DFT results

Compound & Case & Functional & Remark & Result \\
\hline
In-Ga-Zn oxide (amorphous, 3:2:1 metal atomic ratio) & O atom (bonded to 1 In and 2 Ga; 2.57 Å from the defect) at interstitial H (charge -1; as H on metal; nearest metals Ga at 1.7 Å, Zn at 1.7 Å, Ga at 2.4 Å, In at 2.9 Å and In at 2.9 Å) & LAK on r2SCAN geometries & such values missed their lab check; a learned potential made the glass; usually not the lowest form at this charge & quadrupole coupling C_Q of ¹⁷O 3.83 MHz \\
amorphous Ga-Zn oxide (Ga:Zn = 2:1) & O atom (bonded to 3 Ga; 3.05 Å from the defect) at an O vacancy holding two H (charge 0; as two H on metals; the missing O was bonded to 2 Ga and 1 Zn; nearest metals Ga at 2.0 Å, Zn at 2.0 Å, Ga at 2.3 Å, Ga at 3.2 Å and Ga at 3.2 Å) & LAK on r2SCAN geometries & such values missed their lab check; a learned potential made the glass; the sign means little, as η is near 1 & quadrupole coupling C_Q of ¹⁷O -4.39 MHz \\
amorphous ternary oxide containing indium and gallium in a mole ratio of 2 to 1 & O atom (bonded to 1 In and 2 Ga; 3.44 Å from the defect) at an O vacancy holding one H (charge -1; as H on metal; the missing O was bonded to 2 In and 1 Ga; nearest metals Ga at 1.6 Å, In at 1.9 Å, In at 2.4 Å, In at 3.1 Å and Ga at 3.1 Å) & r2SCAN & such values missed their lab check; a learned potential made the glass; metals trap two of the electrons, and in HSE06 such forms are almost never as stable as charge +1 & quadrupole coupling C_Q of ¹⁷O 4.64 MHz; field-gradient asymmetry η 0.46 \\
amorphous Ga-Zn oxide (Ga:Zn = 1:1) & O atom (neighbours Ga at 1.87 Å (which has 4 O), Ga at 1.90 Å (3 O), Zn at 2.05 Å (4 O); 2.06 Å from the defect) at an O vacancy (charge 0; the missing O was bonded to 2 Ga and 1 Zn; nearest metals Ga at 1.4 Å, Zn at 1.9 Å, Ga at 2.0 Å, Ga at 3.3 Å and Ga at 3.4 Å) & LAK on r2SCAN geometries & such values missed their lab check; a learned potential made the glass & quadrupole coupling C_Q of ¹⁷O 5.66 MHz; field-gradient asymmetry η 0.36 \\
amorphous ternary oxide containing indium and zinc in a mole ratio of 1 to 3 & O atom (bonded to 2 In and 2 Zn; 3.45 Å from the defect) at interstitial H (charge -1; as a hydroxyl; nearest metals Zn at 2.4 Å, Zn at 2.9 Å, In at 2.9 Å, Zn at 2.9 Å and In at 3.0 Å) & LAK on r2SCAN geometries & such values missed their lab check; a learned potential made the glass; it may ionize in a larger cell; metals trap two of the electrons, and in HSE06 such forms are almost never as stable as charge +1; includes a lasting rearrangement of the glass & quadrupole coupling C_Q of ¹⁷O -2.46 MHz \\
In-Ga-Zn oxide (amorphous, 1:4:1 metal atomic ratio) & O atom (bonded to 3 Ga; 2.22 Å from the defect) at an O vacancy holding two H (charge +2; as one H on metal and a hydroxyl; the missing O was bonded to 1 In, 1 Ga and 1 Zn; nearest metals Ga at 2.0 Å, In at 2.2 Å, Zn at 2.2 Å, Ga at 3.2 Å and Ga at 3.8 Å) & HSE06 on r2SCAN geometries & such values missed their lab check; a learned potential made the glass & quadrupole coupling C_Q of ¹⁷O 4.58 MHz \\
amorphous ternary oxide containing indium and zinc in a mole ratio of 1 to 2 & O atom (bonded to 2 In and 2 Zn; to 1 In and 3 Zn without the defect; 2.90 Å from the defect) at interstitial H (charge -1; as a hydroxyl; nearest metals Zn at 2.3 Å, Zn at 2.5 Å, In at 2.6 Å, In at 2.6 Å and In at 2.8 Å) & r2SCAN & such values missed their lab check; a learned potential made the glass; it may ionize in a larger cell; metals trap two of the electrons, and in HSE06 such forms are almost never as stable as charge +1; includes a lasting rearrangement of the glass & quadrupole coupling C_Q of ¹⁷O -2.84 MHz; field-gradient asymmetry η 0.57 \\
In-Ga-Zn oxide (amorphous, 2:3:1 metal atomic ratio) & O atom (bonded to 2 Ga and 1 Zn at 1.82 to 1.99 Å), defect-free, melt-quenched sample 5 & r2SCAN & such values missed their lab check; a learned potential made the glass & quadrupole coupling C_Q of ¹⁷O 5.59 MHz; field-gradient asymmetry η 0.36 \\
In-Ga-Zn oxide (amorphous, 1:1:4 metal atomic ratio) & O atom (bonded to 1 In and 3 Zn; 2.67 Å from the defect) (the lower in coupling of 2 such) at an O vacancy with one H 4.2 Å away (charge -1; as H on metal; the missing O was bonded to 4 Zn; the metals nearest to the vacant site are Zn at 1.5 Å, Zn at 1.7 Å, In at 2.1 Å, Zn at 2.7 Å and Zn at 3.3 Å) & r2SCAN & such values missed their lab check; a learned potential made the glass; it may ionize in a larger cell; metals trap two of the electrons, and in HSE06 such forms are almost never as stable as charge +1 & quadrupole coupling C_Q of ¹⁷O 1.59 MHz; field-gradient asymmetry η 0.74 \\
amorphous In-Ga oxide (In:Ga = 1:2) & O atom (bonded to 2 In and 1 Ga at 1.87 to 2.15 Å), defect-free, quenched sample 6 & r2SCAN & such values missed their lab check; a learned potential made the glass & quadrupole coupling C_Q of ¹⁷O 4.07 MHz; field-gradient asymmetry η 0.34 \\
amorphous ternary oxide containing gallium and zinc in a mole ratio of 5 to 1 & O atom (bonded to 2 Ga and 1 Zn; 3.30 Å from the defect) at an O vacancy holding two H (charge 0; as two H on metals; the missing O was bonded to 3 Ga; nearest metals Ga at 1.7 Å, Ga at 1.9 Å, Ga at 2.1 Å, Zn at 2.9 Å and Ga at 3.0 Å) & HSE06 on r2SCAN geometries & such values missed their lab check; a learned potential made the glass & quadrupole coupling C_Q of ¹⁷O 4.86 MHz \\
In-Ga-Zn oxide (amorphous, 1:2:1 metal atomic ratio) & O atom (bonded to 1 In and 2 Ga; 2.96 Å from the defect) at an O vacancy (charge +2; the missing O was bonded to 1 In, 1 Ga and 1 Zn; nearest metals Zn at 2.4 Å, Ga at 2.8 Å, In at 2.9 Å, Ga at 3.1 Å and Ga at 3.2 Å) & r2SCAN & such values missed their lab check; a learned potential made the glass & quadrupole coupling C_Q of ¹⁷O 6.05 MHz; field-gradient asymmetry η 0.15 \\
amorphous In-Ga-Zn oxide (In:Ga:Zn = 1:3:6) & O atom (bonded to 1 In and 2 Ga; 2.97 Å from the defect) at interstitial H (charge -1; as H on metal; nearest metals Ga at 1.6 Å, Ga at 2.0 Å, Ga at 2.9 Å, In at 3.0 Å and Zn at 3.3 Å) & r2SCAN & such values missed their lab check; a learned potential made the glass; usually not the lowest form at this charge & quadrupole coupling C_Q of ¹⁷O 5.90 MHz; field-gradient asymmetry η 0.32 \\
In-Ga-Zn oxide (amorphous, 4:1:1 metal atomic ratio) & O atom (bonded to 2 In and 1 Ga; 2.96 Å from the defect) at an O vacancy holding one H (charge +1; as H on metal; the missing O was bonded to 3 In and 1 Zn; nearest metals In at 2.2 Å, In at 2.3 Å, Zn at 2.5 Å, In at 2.6 Å and Ga at 3.3 Å) & HSE06 on r2SCAN geometries & such values missed their lab check; a learned potential made the glass & quadrupole coupling C_Q of ¹⁷O 3.85 MHz \\
amorphous ternary oxide containing indium and gallium in a mole ratio of 1 to 1 & O atom (bonded to 2 In and 1 Ga; 3.37 Å from the defect) at an O vacancy (charge 0; the missing O was bonded to 3 Ga; nearest metals Ga at 1.4 Å, Ga at 1.9 Å, Ga at 2.3 Å, In at 3.4 Å and Ga at 3.7 Å) & LAK on r2SCAN geometries & such values missed their lab check; a learned potential made the glass & quadrupole coupling C_Q of ¹⁷O 5.02 MHz \\
amorphous ternary oxide containing indium and zinc in a mole ratio of 1 to 5 & O atom (bonded to 2 In and 2 Zn; 2.68 Å from the defect) at interstitial H (charge +1; as a hydroxyl; nearest metals Zn at 2.2 Å, Zn at 2.3 Å, Zn at 2.4 Å, Zn at 2.5 Å and Zn at 2.6 Å) & HSE06 on r2SCAN geometries & such values missed their lab check; a learned potential made the glass & quadrupole coupling C_Q of ¹⁷O -3.04 MHz \\
In-Ga-Zn oxide (amorphous, 2:1:3 metal atomic ratio) & O atom (bonded to 1 In and 3 Zn; 2.95 Å from the defect) at interstitial H (charge -1; as H on metal; nearest metals Zn at 1.7 Å, Zn at 1.7 Å, Zn at 2.5 Å, Zn at 2.7 Å and In at 3.0 Å) & r2SCAN & such values missed their lab check; a learned potential made the glass; usually not the lowest form at this charge; includes a lasting rearrangement of the glass & quadrupole coupling C_Q of ¹⁷O 3.33 MHz; field-gradient asymmetry η 0.49 \\
amorphous In-Ga oxide (In:Ga = 1:5) & O atom (bonded to 1 In and 2 Ga; 3.82 Å from the defect) at an O vacancy holding two H (charge +2; as one H on metal and a hydroxyl; the missing O was bonded to 1 In and 2 Ga; nearest metals Ga at 1.8 Å, Ga at 1.9 Å, In at 2.5 Å, Ga at 3.2 Å and Ga at 3.6 Å) & r2SCAN & such values missed their lab check; a learned potential made the glass & quadrupole coupling C_Q of ¹⁷O 5.15 MHz; field-gradient asymmetry η 0.48 \\
amorphous In$_{2}$O$_{3}$ (a-In$_{2}$O$_{3}$) & O atom (bonded to 4 In; 3.41 Å from the defect) at an O vacancy (charge +2; the missing O was bonded to 4 In; nearest metals In at 2.3 Å, In at 2.5 Å, In at 2.5 Å, In at 2.7 Å and In at 3.7 Å) & LAK on r2SCAN geometries & such values missed their lab check; a learned potential made the glass & quadrupole coupling C_Q of ¹⁷O 1.89 MHz \\
amorphous ternary oxide containing indium and zinc in a mole ratio of 2 to 1 & O atom (bonded to 3 In and 1 Zn; 2.97 Å from the defect) at an O vacancy holding one H (charge -1; as H on metal; the missing O was bonded to 4 In; nearest metals In at 1.7 Å, In at 2.4 Å, In at 2.5 Å, In at 2.5 Å and Zn at 2.8 Å) & LAK on r2SCAN geometries & such values missed their lab check; a learned potential made the glass; it may ionize in a larger cell; metals trap two of the electrons, and in HSE06 such forms are almost never as stable as charge +1; includes a lasting rearrangement of the glass & quadrupole coupling C_Q of ¹⁷O 1.67 MHz \\
In-Ga-Zn oxide (amorphous, 3:1:1 metal atomic ratio) & O atom (bonded to 2 In and 2 Zn; 3.79 Å from the defect) at an O vacancy holding one H (charge -1; as H on metal; the missing O was bonded to 2 In, 1 Ga and 1 Zn; nearest metals Zn at 2.0 Å, Ga at 2.1 Å, In at 2.3 Å, In at 2.5 Å and In at 3.2 Å) & r2SCAN & such values missed their lab check; a learned potential made the glass; it may ionize in a larger cell; metals trap two of the electrons, and in HSE06 such forms are almost never as stable as charge +1 & quadrupole coupling C_Q of ¹⁷O 3.66 MHz; field-gradient asymmetry η 0.24 \\
In-Ga-Zn oxide (amorphous, 3:1:2 metal atomic ratio) & O atom (bonded to 2 In and 2 Zn; 3.24 Å from the defect) at interstitial H (charge +1; as a hydroxyl; nearest metals Zn at 2.3 Å, Zn at 2.5 Å, Zn at 2.8 Å, Ga at 3.1 Å and Zn at 3.1 Å) & r2SCAN & such values missed their lab check; a learned potential made the glass; the sign means little, as η is near 1 & quadrupole coupling C_Q of ¹⁷O -1.76 MHz; field-gradient asymmetry η 0.91 \\
In-Ga-Zn oxide (amorphous, 10:1:1 metal atomic ratio) & O atom (bonded to 3 In; 3.05 Å from the defect) at interstitial H (charge +1; as a hydroxyl; nearest metals Zn at 2.5 Å, In at 2.8 Å, In at 2.9 Å, In at 3.0 Å and In at 3.0 Å) & LAK on r2SCAN geometries & such values missed their lab check; a learned potential made the glass; the structure isn't a minimum in HSE06; includes a lasting rearrangement of the glass & quadrupole coupling C_Q of ¹⁷O 3.17 MHz \\
In-Ga-Zn oxide (amorphous, 5:1:6 metal atomic ratio) & O atom (bonded to 1 Ga and 2 Zn at 1.84 to 1.98 Å), defect-free, melt-quenched sample 6 & HSE06 on r2SCAN geometries & such values missed their lab check; a learned potential made the glass & quadrupole coupling C_Q of ¹⁷O 5.29 MHz \\